Task: estimate the r2SCAN result for V4C3O (Cmmm).
Answer: formation energy per atom -0.97 eV per atom

Task: estimate the HSEsol result for Co2SnGe2 (P-3m1).
Answer: DOS within ~0.2 eV of EF 0.348 states/eV per atom